Compound	System	Functional	Remark	Solute binding energy relative to a substitutional site in bulk RuAl, negative if bound [eV]
Cl substituting for Al at the Σ3 (112)[1-10] symmetric tilt grain boundary in CsCl-type RuAl	substituting on the most compressed Al site, one solute atom per 0.87 nm²	r2SCAN	not checked against measurements; the host has moments that may be an artifact	-0.04